Simulation summary

ordered MoS1.75Se0.25 (Cm, monoclinic) by PET-MAD-S 1.6+D3(BJ) (machine-learned potential) → bulk modulus 52 GPa